DFT results

1. rocksalt AgCl [Fm-3m], +1.5% biaxial strain in the (110) plane: vdW-DF energy difference ΔE with respect to the unstrained lattice 1.058 meV per atom, mean in-plane stress (negative in compression) 0.465 GPa
2. Al<sub>4</sub>NiCo<sub>2</sub> [Cm]: r²SCAN calculated electronic band gap 0.00 eV
3. NbMoCo6 [P-6m2], at 2.5 GPa: GGA-PBE near-Fermi-level density of states (DOS, window half-width ≈ 0.2 eV) 0.953 states/eV per atom
4. Ni<sub>9</sub>FeMn<sub>2</sub> [Cmmm]: MACE-MPA-0 (machine-learned potential) B<sub>0</sub> 199 GPa